Simulation summary

crystal  symmetry  theory  remark  result  measured
tetragonal Hg2Mg2Se3Te  P-4m2  DFT-r2SCAN  -  crystal density 5.782 g cm⁻³; average distance from each atom to its closest neighbor 2.643 Å; unit cell dimension a 4.390 Å; lattice parameter c 12.14 Å; ⟨d_NN⟩ (Mg site, 4-fold coordination) 2.592 Å  -
monoclinic Na2ZnSnSTe3  Cm  DFT-r2SCAN  -  crystal density 4.082 g cm⁻³; average distance from each atom to its closest neighbor 2.588 Å; unit cell dimension a 8.381 Å; b 8.731 Å; lattice parameter c 8.265 Å; β (conventional cell) 119.8 deg  -
tetragonal ZrAu6Al  P4/mmm  DFT-r2SCAN  -  crystal density 15.19 g cm⁻³; average distance from each atom to its closest neighbor 2.870 Å; unit cell dimension a 4.285 Å; lattice parameter c 7.740 Å; ⟨d_NN⟩ (Au site, 12-fold coordination) 2.935 Å  -
cubic SrPbAlTaO6  F-43m  DFT-HSE06  -  crystal density 8.342 g cm⁻³; average distance from each atom to its closest neighbor 2.097 Å; unit cell dimension a 7.812 Å; average bond length from Sr to its 12 closest atoms 2.762 Å; average bond length from Pb to its 12 closest atoms 2.762 Å  -
orthorhombic Zr3Nb3Ir2  Pmm2  DFT-r2SCAN  -  crystal density 10.63 g cm⁻³; average distance from each atom to its closest neighbor 2.686 Å; unit cell dimension a 5.223 Å; b 5.320 Å; lattice parameter c 5.267 Å; ⟨d_NN⟩ (Zr site, 14-fold coordination) 3.064 Å  -
tetragonal Sr2NaLaIr  P4/mmm  DFT-r2SCAN  -  crystal density 4.342 g cm⁻³; average distance from each atom to its closest neighbor 3.126 Å; unit cell dimension a 6.097 Å; lattice parameter c 5.446 Å; ⟨d_NN⟩ (Na site, 12-fold coordination) 4.162 Å  -
tetragonal Ca2Zn2OSe2F2  I4/mmm  DFT-r2SCAN  -  crystal density 4.855 g cm⁻³; average distance from each atom to its closest neighbor 2.323 Å; unit cell dimension a 3.988 Å; lattice parameter c 18.19 Å; ⟨d_NN⟩ (Ca site, 4-fold coordination) 2.363 Å  -
orthorhombic Zr2V2SnGe  Imma  DFT-PBEsol  -  crystal density 7.403 g cm⁻³; average distance from each atom to its closest neighbor 2.638 Å; unit cell dimension a 5.340 Å; b 5.367 Å; lattice parameter c 14.89 Å; average bond length from Sn to its 9 closest atoms 2.773 Å  -
monoclinic CsAgCdO2  C2/m  DFT-HSE06  -  crystal density 6.067 g cm⁻³; average distance from each atom to its closest neighbor 2.248 Å; unit cell dimension a 13.92 Å; b 3.808 Å; lattice parameter c 9.504 Å; β (conventional cell) 123.1 deg  -
Lu2InGaN4  Amm2  DFT-HSE06  -  crystal density 8.125 g cm⁻³; average distance from each atom to its closest neighbor 2.080 Å; unit cell dimension a 3.512 Å; b 7.038 Å; lattice parameter c 9.765 Å; ⟨d_NN⟩ (Lu site, 4-fold coordination) 2.187 Å  -
MnCoRuSn  Pmmm  DFT-r2SCAN  -  crystal density 9.602 g cm⁻³; average distance from each atom to its closest neighbor 2.656 Å; average bond length from Co to its 14 closest atoms 2.833 Å; average bond length from Ru to its 14 closest atoms 2.833 Å  -
hexagonal NaBeN  P63/mmc  DFT-r2SCAN  -  crystal density 2.574 g cm⁻³; average distance from each atom to its closest neighbor 2.001 Å; unit cell dimension a 2.940 Å; lattice parameter c 7.931 Å; ⟨d_NN⟩ (N site, 3-fold coordination) 1.697 Å  -
orthorhombic CoAlF5  Immm  DFT-HSE06  -  crystal density 3.675 g cm⁻³; average distance from each atom to its closest neighbor 1.815 Å; unit cell dimension a 3.542 Å; b 6.197 Å; lattice parameter c 7.448 Å; ⟨d_NN⟩ (Co site, 2-fold coordination) 1.939 Å  -
trigonal VTe2 (vanadium(IV) telluride)  P-3m1  rVV10  -  crystal density 6.376 g cm⁻³; average distance from each atom to its closest neighbor 2.742 Å; unit cell dimension a 3.751 Å; lattice parameter c 6.542 Å; ⟨d_NN⟩ (V site, 6-fold coordination) 2.742 Å  a = 3.689, c = 6.405 Å (CdI2 type)
cubic WV2  Fd-3m  DFT-r2SCAN  -  crystal density 11.25 g cm⁻³; average distance from each atom to its closest neighbor 2.603 Å; unit cell dimension a 6.961 Å; ⟨d_NN⟩ (V site, 6-fold coordination) 2.461 Å  -
chalcopyrite cadmium germanium diarsenide  I-42d  DFT-r2SCAN  -  crystal density 5.504 g cm⁻³; average distance from each atom to its closest neighbor 2.496 Å; unit cell dimension a 5.981 Å; lattice parameter c 11.30 Å; average bond length from Ge to its 4 closest atoms 2.446 Å  density = 5.6 g/cm³ (crystalline state), a = 5.943, c = 11.217 Å (chalcopyrite, 298 K)
trigonal Mn3HgSe2Te2  P3m1  DFT-r2SCAN  not the ground state  crystal density 5.441 g cm⁻³; average distance from each atom to its closest neighbor 2.640 Å; unit cell dimension a 4.389 Å; lattice parameter c 14.24 Å; ⟨d_NN⟩ (Mn site, 4-fold coordination) 2.664 Å  -
triclinic Cu2Al2S2TeSe  P1  DFT-r2SCAN  -  crystal density 4.426 g cm⁻³; average distance from each atom to its closest neighbor 2.338 Å; unit cell dimension a 5.553 Å; b 5.559 Å; lattice parameter c 6.702 Å; average bond length from Te to its 4 closest atoms 2.575 Å  -
trigonal Ag3Al2GaS6  P31m  DFT-HSE06  -  crystal density 4.761 g cm⁻³; average distance from each atom to its closest neighbor 2.417 Å; unit cell dimension a 6.130 Å; lattice parameter c 6.856 Å; average bond length from Al to its 6 closest atoms 2.422 Å; average bond length from Ga to its 6 closest atoms 2.461 Å  -
monoclinic SnPb3Ge2Si2  C2  DFT-r2SCAN  -  crystal density 6.584 g cm⁻³; average distance from each atom to its closest neighbor 2.579 Å; unit cell dimension a 13.80 Å; b 6.204 Å; lattice parameter c 6.204 Å; β (conventional cell) 116.6 deg  -
monoclinic MgTaVO2F8  Cm  r²SCAN+D3(BJ)  -  crystal density 3.833 g cm⁻³; average distance from each atom to its closest neighbor 1.816 Å; unit cell dimension a 8.735 Å; b 6.534 Å; β (conventional cell) 117.7 deg; average Ta-site bond length (first coordination sphere) 1.710 Å  -
tetragonal CaZrPd2  P4/mmm  DFT-r2SCAN  -  crystal density 6.941 g cm⁻³; average distance from each atom to its closest neighbor 2.906 Å; unit cell dimension a 3.389 Å; lattice parameter c 7.169 Å; ⟨d_NN⟩ (Pd site, 13-fold coordination) 3.117 Å  -
orthorhombic CoNi2Cu3Zn3Al3  Cmm2  DFT-r2SCAN  -  crystal density 7.362 g cm⁻³; average distance from each atom to its closest neighbor 2.469 Å; unit cell dimension a 4.031 Å; b 12.09 Å; lattice parameter c 5.962 Å; average bond length from Ni to its 8 closest atoms 2.472 Å  -
rhombohedral NaBiSTe  R3m  DFT-HSE06  -  crystal density 5.769 g cm⁻³; average distance from each atom to its closest neighbor 2.943 Å; unit cell dimension a 4.240 Å; lattice parameter c 21.72 Å; ⟨d_NN⟩ (Na site, 6-fold coordination) 3.122 Å  -
orthorhombic In2S3 (indium sulphide)  Pbcn  DFT-HSE06  -  crystal density 5.050 g cm⁻³; average distance from each atom to its closest neighbor 2.575 Å; unit cell dimension a 9.636 Å; b 6.587 Å; lattice parameter c 6.753 Å; ⟨d_NN⟩ (In site, 6-fold coordination) 2.640 Å  In2S3 (β, I41/amd): density = 4.61 g/cm³
monoclinic Mg2Sb2O7  C2/m  DFT-r2SCAN  -  crystal density 4.476 g cm⁻³; average distance from each atom to its closest neighbor 1.911 Å; unit cell dimension a 6.418 Å; b 9.122 Å; lattice parameter c 5.201 Å; β (conventional cell) 100.0 deg  -
tetragonal Hg2SnGeP4  I-4  DFT-r2SCAN  -  crystal density 6.223 g cm⁻³; average distance from each atom to its closest neighbor 2.421 Å; unit cell dimension a 5.819 Å; lattice parameter c 11.29 Å; ⟨d_NN⟩ (P site, 4-fold coordination) 2.498 Å  -
tetragonal CuAgHgSnSe4  I-4  DFT-r2SCAN  -  crystal density 6.355 g cm⁻³; average distance from each atom to its closest neighbor 2.493 Å; unit cell dimension a 6.009 Å; lattice parameter c 11.68 Å; average bond length from Cu to its 4 closest atoms 2.403 Å; average bond length from Ag to its 4 closest atoms 2.641 Å  -
monoclinic Cd2Zn2S3Se  Pm  DFT-r2SCAN  -  crystal density 4.762 g cm⁻³; average distance from each atom to its closest neighbor 2.396 Å; unit cell dimension a 6.567 Å; b 4.015 Å; lattice parameter c 7.020 Å; β (conventional cell) 90.29 deg  -
InGaAl2P4  P3m1  DFT-r2SCAN  -  crystal density 3.464 g cm⁻³; average distance from each atom to its closest neighbor 2.390 Å; unit cell dimension a 3.931 Å; lattice parameter c 12.98 Å; ⟨d_NN⟩ (P site, 4-fold coordination) 2.418 Å  -
trigonal SiBiSe3  P-31m  HSE06+D3  -  crystal density 5.619 g cm⁻³; average distance from each atom to its closest neighbor 2.418 Å; unit cell dimension a 6.785 Å; lattice parameter c 7.026 Å; average Se-site bond length (first coordination sphere) 2.282 Å  -
tetragonal Al2CO (aluminium monoxycarbide)  P-4m2  DFT-r2SCAN  -  crystal density 3.075 g cm⁻³; average distance from each atom to its closest neighbor 1.924 Å; unit cell dimension a 3.272 Å; lattice parameter c 4.134 Å; ⟨d_NN⟩ (O site, 4-fold coordination) 1.959 Å  Al2CO (wurtzite, P63mc): density = 3.09 g/cm³ (X-ray density)